SrAgGe2O6 in C2/c, monoclinic | DFT (r2SCAN) (remark: has imaginary modes) | minimum phonon frequency (negative if imaginary) -49 cm-1 | maximum phonon frequency 871 cm-1 | frequency of the highest longitudinal optical (LO) mode at the Γ point 869 cm-1
BeCdGe2As4 in I-4, tetragonal | DFT (r2SCAN) | k²_max (thickness-shear mode) 0.2 % | max. e31,f (clamped film) 0.17 C/m2 | largest energy harvesting figure of merit e_31,f²/ε 0.23 GPa
MgRh2Se4 in Fd-3m, cubic | DFT (r2SCAN) | maximum polar LO phonon wavenumber 286 cm-1
AgGaCr4Se8 in F-43m, cubic | DFT (r2SCAN) | pressure coefficient of the highest-frequency mode 5.5 cm-1/GPa | Grüneisen parameter γ_i of the highest-wavenumber mode 1.39 | lowest mode Grüneisen parameter γ_i, excluding modes below 50 cm-1 -0.1 | modulus of volume elasticity 74 GPa
C12H21N2NaS in P-1, triclinic, electrons | r²SCAN+SOC (remark: The electrons are so heavy that they may hop rather than move in bands, which the calculation assumes) | 600 K Seebeck coefficient when doped to 1e+18 carriers per cubic centimeter -738 uV/K | 600 K Seebeck coefficient when doped to 1e+19 carriers per cubic centimeter -540 uV/K | 600 K Seebeck coefficient when doped to 1e+20 carriers per cubic centimeter -341 uV/K | 600 K Seebeck coefficient when doped to 1e+21 carriers per cubic centimeter -139 uV/K
CaVSi2O6 in C2/c, monoclinic, evaluated at temperature T = 600 K | r²SCAN+U | cubic anharmonicity of the forces at classical thermal amplitudes as a percentage of the harmonic term 20 | percent of heat-carrying phonon scattering due to four-phonon processes 17 | wave-like tunneling share of κ_L in percent 19
Bi2GeS4 in R-3m, rhombohedral, holes | r²SCAN+SOC (remark: The undoped crystal's own electrons and holes change the coefficient by 10 μV/K or more up to 10¹⁸ per cm³ at 600 K and up to 10¹⁹ at 900 K, and the second set's often at heavier doping and lower temperature too. Those values hang on the gap, and on giving electrons and holes the same relaxation time. r2SCAN usually makes a gap too narrow. HSE06 gives these bands a gap of 0.73 eV) | 600 K Seebeck coefficient when doped to 1e+18 carriers per cubic centimeter 381 uV/K | 600 K Seebeck coefficient when doped to 1e+19 carriers per cubic centimeter 498 uV/K | 600 K Seebeck coefficient when doped to 1e+20 carriers per cubic centimeter 312 uV/K | 600 K Seebeck coefficient when doped to 1e+21 carriers per cubic centimeter 145 uV/K
Rb2ThSi3O9 in P63/m | DFT (r2SCAN) | ε(0) 8